Calculated properties

- ZrMoSi (space group P-62m): AM05 density of states N(E) averaged over approximately E_F ± 0.2 eV 1.054 states/eV per atom
- CdMn2O4 (space group I41/a): GGA-PBEsol (remark: not the ground state) largest local spin magnetic moment μ_spin 3.632 μ_B
- Ca₂O₆SnTi (space group Amm2, #38): GGA-PBE reciprocal of the direction-averaged inverse hole effective mass 1.528 m_e
- wurtzite-derived N₂SiZn: GGA-PBE conduction-band effective mass 0.33 m_e
- In2O3 (space group C2/m): GGA-PBEsol unit cell dimension a 12.11 Å, b-axis length 3.310 Å, c-axis lattice parameter 6.856 Å, ρ 6.989 g/cm³, nearest-neighbor distance averaged over all atoms 2.088 Å, β (conventional cell) 106.3 degrees; vs measured: In2O3 (cubic, Ia-3): density = 7.18 g/cm³ (298 K)
- Al₅AuZn₄ (space group Cm, #8): SCAN density of states N(E) averaged over approximately E_F ± 0.2 eV 0.313 states/eV per atom
- CdZnTe2 (space group R3m), +1.2% shear strain between [1-100] and [0001]: GGA-PBEsol energy difference ΔE with respect to the unstrained lattice 0.220 meV atom⁻¹, shearing stress (τ) 0.188 GPa
- beta-MoSi2 (space group P6222), +2.4% uniaxial strain along [1-100]: DFT-LDA energy difference ΔE with respect to the unstrained lattice 8.563 meV atom⁻¹, uniaxial stress (+ tensile, − compressive) 8.519 GPa
- ZnGeN2 (space group Pna21), on the lattice of ZnSiN2: rSCAN reciprocal of the direction-averaged inverse hole effective mass 0.575 m_e
- ordered In₀.₅Al₀.₅N (space group Cm, #8), under biaxial strain of -0.8% in the (001) plane: GGA-PBEsol lowest zone-center optical phonon frequency (negative if imaginary) 87.60 cm^-1
- ordered InOCl₀.₅Br₀.₅ (space group Pmm2, #25): PBE0@PBE calculated band gap 3.9 eV
- ordered PbS₀.₁₂₅Se₀.₅Te₀.₃₇₅ (space group Pm, #6): SCAN (remark: doubtful: it includes the strain energy of another functional's geometry) heat of formation -0.5 eV atom⁻¹
- Fe₃NiO₄ (space group Pmmm, #47): DFT-LDA net spin moment 1.7 μB per atom
- HfMo₃N₄ (space group P3̄m1, #164), under biaxial strain of -3% in the (0001) plane: r²SCAN volume 10 A^3/atom
- Ca₂O₆PtTi (space group C2/m, #12), under biaxial strain of +0.5% in the (010) plane: GGA-PBEsol unit cell dimension a 9.935 Å, b-axis length 3.049 Å, c-axis lattice parameter 7.385 Å, ρ 6.223 g/cm³, nearest-neighbor distance averaged over all atoms 2.052 Å, shortest Ti–neighbor distance in the first coordination shell 1.934 Å
- ordered Mg₀.₇₅Hg₀.₂₅S (space group P3m1, #156): r²SCAN heat of formation -1.3 eV atom⁻¹
- ordered Si₀.₅Sn₀.₅ (space group I4̄m2, #119), P = 6 GPa: GFN1-xTB (tight binding) volume 18 A^3/atom
- ordered Zr₀.₅Ti₀.₅O₂ (space group Pnc2, #30): GGA-PBEsol volume 11 A^3/atom
- HfO₃Sr (space group R3m, #160), P = 10 GPa: HSEsol calculated band gap 5.3 eV; vs measured: HfO3Sr (cubic perovskite, Pm-3m) at ambient pressure: band gap = 6.1 eV
- Fe₃InO₆ (space group R3, #146), under biaxial strain of -2% in the (0001) plane: GGA-PBEsol strain component in the direction normal to (0001) 2.088 %
- ordered Ba₀.₅Sr₀.₅ZrO₃ (space group P4/mmm, #123), under biaxial strain of -3% in the (001) plane: DFT-LDA strain component in the direction normal to (001) 1.546 %
- O₆SnSr₂Zr (space group I4/m, #87): GGA-PBE heat of formation -2.7 eV atom⁻¹
- fcc Ru: AM05 compression modulus 347 GPa; vs measured: Ru (hcp, P63/mmc): bulk modulus = 320.8 GPa
- Al₂O₈SnW (space group Cm, #8), applied [100]–[010] shear of +3.38%: GGA-PBE (remark: doubtful) reciprocal of the direction-averaged inverse hole effective mass 5.162 m_e
- paraelectric LiNbO3 (space group R-3c), -1% biaxial strain in the (11-20) plane: PET-OMAD-S (machine-learned potential) energy difference ΔE with respect to the unstrained lattice 2.013 meV atom⁻¹, mean in-plane stress σ_∥ (positive = tensile) -3.083 GPa
- NaAuSe (space group Cmme): SevenNet-l3i5 (machine-learned potential) (remark: without LO-TO splitting) top zone-centre optical mode 258 cm^-1
- CrF₃ (space group R3̄c, #167), under biaxial strain of +3.6% in the (0001) plane: GGA-PBEsol largest local spin magnetic moment μ_spin 2.375 μ_B, energy difference ΔE with respect to the unstrained lattice 4.532 meV atom⁻¹, mean in-plane stress σ_∥ (positive = tensile) 1.724 GPa; vs measured: unstrained CrF3 (R-3c): ordered moment = 3 μB (for Cr, 4.2 K)
- CSi₅ (space group P3m1, #156): DFT-LDA C33 278.8 GPa, C44 61.06 GPa, Poisson's ratio (Voigt–Reuss–Hill average) 0.254, empirically predicted hardness H_V 9.678 GPa, aggregate compressional wave velocity V_P 8.617 km/s, shear sound speed (polycrystalline) 4.951 km/s
- C₂GeIn₄ (space group R3m, #160): DFT-LDA heat of formation 0.8 eV atom⁻¹
- MoV2 (space group Fd-3m): vdW-DF-cx density of states N(E) averaged over approximately E_F ± 0.2 eV 0.638 states/eV per atom
- ordered BaZr₀.₅Ti₀.₅O₃ (space group P4/mmm, #123), +2% strain applied along the [001] axis: r²SCAN average lateral strain -0.451 %
- GeSb2SeTe3, sheet, +0.5% uniaxial strain along a shortest lattice vector: DFT-LDA (remark: doubtful) electron affinity (EA) 5.0 eV